DFT results

Calculations on Pca2₁ HfO2 with 3.12% Co on cation sites, compensated by vacancies on 1.56% of O sites (stress-free, one quasi-random Hf31CoO63 cell) with r2SCAN meta-GGA (remark: not checked against measurements) yield a one third of the trace of the optical dielectric tensor of 4.69. Calculations on an isolated neutral N–La atom pair (lowest electronic state found, spin-unrestricted) with scalar-relativistic MP2 (remark: unlike r2SCAN's) yield a N↑ − N↓ at 0.8 Å separation of 0.00. Calculations on the aqueous equilibrium [In(H3SiO4)(H2O)5]²⁺ + H3SiO4⁻ ⇌ [In(H3SiO4)2(H2O)4]⁺ + H2O (ligand, in any protonation state: silicate) with PBE0-D3(BJ)/SMD//B3LYP-D4 with no outer waters (remark: the same calculation in ωB97M-V/SMD missed its lab check; the method's mean absolute error on like measurements is 8.8 log units) yield a log10 of the stability constant at 25 °C of 15.0. Calculations on Ti migration by the interstitial mechanism in HfO2 (Pca21) (path: the lowest for long-range travel along one line, charge +4) with DFT (PBEsol) (remark: not checked against measurements) yield a migration energy barrier of 2.48 eV, a volume of migration, defined as +∂E_m/∂p of -2.4 Å^3, a rate of change of the diffusion barrier with equibiaxial tensile strain in the (001) plane of 63 meV/% and a change in migration barrier per unit tensile strain, uniaxial stress along [100] of 32 meV/%. Calculations on adsorbed Hf atom (Hf_ad) on free-standing monolayer 1T-SnS2 with HSE06 hybrid DFT (remark: a charge is only barely stable) yield a highest accessible stable charge state q of 2 e and a most negative stable charge state of -2 e. With r2SCAN with HSE06 band edges, we obtain for a Sc-for-Mg substitution in tetragonal MgF2 (in the growth that favours it most, with chemical potentials relative to the elements of 0 eV for Sc and -0.15 eV for Mg) (remark: not checked against measurements) a defect formation energy at the valence band maximum (q = +1) of -6.68 eV, a defect formation energy at the valence band maximum (q = 0) of 1.01 eV, a defect formation energy at the valence band maximum (q = -1) of 11.35 eV and a formation energy with the Fermi level at midgap of -1.95 eV. With ωB97M-V/SMD//B3LYP-D4, we obtain for the Si-Si oxidation step for SiGe in aqueous H2O2 (cluster model: SiH(GeH3)(SiH3)-SiH3) (3 further explicit waters, etchant at 1 mol/L, multistep oxidation) (remark: this method missed its lab check; the change with temperature is unreliable) an activation free energy at 80 °C (largest rise from the reactants or any earlier minimum) of 145.9 kJ/mol and a log10 of the pseudo-first-order Eyring rate constant per bond in s⁻¹ at 80 °C and 1 mol/L etchant of -8.7. Calculations on F-terminated bixbyite In2O3(111) (fluorinated, 3.4 bridging F nm⁻²) with an additional 2.3 HF nm⁻² adsorbed (1.78 nm² cell) with r2SCAN+rVV10 (remark: a rebuilt layer, which a real surface needn't reach) yield a mean Bader charge before modification of surface In bonded to 1 F of the added atoms of 1.95 e, a mean net atomic charge (Bader) after modification, surface In with 1 added F neighbors of 2.01 e, an average length of intact back bonds to F and O before modification, for surface In that bonds to 1 added F of 2.200 Å and a post-modification mean length of intact back-bonds to F and O at surface In sites with 1 added F of 2.204 Å. With optB88-vdW//rev-vdW-DF2, we obtain for SiI3N(C(CH3)(NCH3))(CH3) adsorbed on Si-terminated MnP-type RhSi(011) (axes b < a < c) (remark: the same calculation in rev-vdW-DF2 missed its lab check on binding energies; a lower, chelated state may have been missed) a G_ads (harmonic), 10 Pa, 200 °C of -0.01 eV, a G_ads (harmonic), 10 Pa, 300 °C of 0.32 eV and a G_ads (harmonic), 10 Pa, 400 °C of 0.65 eV. Calculations on the reaction CH3C(CH)CHC(CH2)CH2* + O* → CH3C(C)CHC(CH2)CH2* + OH* on the Ru(10-15) surface with r2SCAN+rVV10//rev-vdW-DF2 (remark: the same calculation in rev-vdW-DF2 missed its lab check) yield an E_TS − E_IS, with the reactants adsorbed separately as the initial state of 1.10 eV. With scalar-relativistic r2SCAN, we obtain for an isolated pair of neutral Na and Sn atoms (lowest electronic state found, spin-unrestricted) a N↑ − N↓ at 0.25 Å separation of 1, a N↑ − N↓ at 0.3 Å separation of 1, a N↑ − N↓ at 0.35 Å separation of 1, a N↑ − N↓ at 0.4 Å separation of 1, a N↑ − N↓ at 0.45 Å separation of 1 and a N↑ − N↓ at 0.5 Å separation of 1. Calculations on an interstitial Pt atom in β-Si3N4 (charge -1, spin 1/2, about C3h symmetry) with PBEsol on HSE06 geometries (remark: this charge is never the stable one) yield a sum of N atomic spin populations of 0.51 electrons, a sum of Pt atomic spin populations of 0.35 electrons and a sum of Si atomic spin populations of 0.13 electrons. Calculations on near-interface Al_Ga with added H in a-SiO2/a-InGaZnO4 (model 2) (6.4 Å into the amorphous InGaZnO4 from interface 1) with r2SCAN meta-GGA (remark: one site in one model; not checked against measurements) yield a ΔE of the passivation reaction with H2 molecules as reference, E_F = midgap of a-InGaZnO4 (ΔE < 0 exothermic) of -1.87 eV. Calculations on C on O's site in monoclinic ZrO2 (P21/c) (charge -2, on the O site with 4 Zr at 2.15 to 2.27 Å) with r2SCAN meta-GGA (remark: such values missed their lab check) yield an O 1s XPS binding energy shift from the pristine host (initial-state approximation, one atom 3.4 Å away from the defect center) of -0.43 eV, an O 1s XPS binding energy shift from the pristine host (initial-state approximation, one atom 3.6 Å away from the defect center) of -0.39 eV, an O 1s XPS binding energy shift from the pristine host (initial-state approximation, one atom 3.7 Å away from the defect center) of -0.37 eV and an O 1s XPS binding energy shift from the pristine host (initial-state approximation, one atom 4.3 Å away from the defect center) of -0.54 eV. Calculations on solid Sc(C8H16B)(C5HMe4)2 (C8H16B has SMILES [BH2-]1C2CCCC1CCC2, C5HMe4 has SMILES Cc1c(C)c(C)[cH-]c1C) (molecular crystal, space group P-1, 4 formula units per primitive cell, an ordered model of a disordered crystal) with rev-vdW-DF2 yield an average Sc–C bond length of 2.471 Å, an average Sc–B bond length of 2.577 Å, a closest intermolecular C···H contact of 2.53 Å, a minimum intermolecular H–H distance of 2.07 Å and a minimum intermolecular C–C distance of 3.39 Å. With PBE0-D3(BJ)//ωB97X-D3(BJ), we obtain for the gas-phase dissociative electron attachment e⁻ + AsHMe2 → AsMe2⁻ + H (remark: not checked against measurements) a 0 K thermochemical limit for the reaction of 2.38 eV.